DFT results

[hybrid DFT (HSE06)] L12 Mn3Pt (Pm-3m), under uniaxial strain of -1.2% in the [110] direction: lowest optical phonon at the zone centre (negative if imaginary) = 114.3 cm⁻¹
[PET-OMAD-S (machine-learned potential)] BeLiP (F-43m): lowest optical phonon at the zone centre (negative if imaginary) = 454.5 cm⁻¹
[DFT (PBEsol)] AlO6Sr2Ti (Fm-3m): lowest optical phonon at the zone centre (negative if imaginary) = 141.3 cm⁻¹, electron-phonon coupling constant λ = 0.155, electrons' mean free path at 300 K = 7.481 nm
[PET-OMat-S+D3(BJ) (machine-learned potential)] BiF12MgSb (P1), +3% (001) biaxial strain: lowest optical phonon at the zone centre (negative if imaginary) = 63.07 cm⁻¹